Crystal; Functional; d(Hf–Cl) at the transition state for the bond being cleaved [Å]; Imaginary frequency of the transition state (magnitude, rigid slab) [cm^-1]; q_ads(TS), net Bader charge [e]; ΔE_ZPE‡ for the forward reaction [eV]
reaction HfH(NH2)CpCl* → HfH(NH2)(Cp)* + Cl* on Hf/N-terminated HfN(100); rev-vdW-DF2; 3.46; 47; -0.90; -0.03